Simulation summary

PBE predicts that Mg3Cd3Zn2S8 in C2/m has a ΔH_f of -0.82 eV atom⁻¹.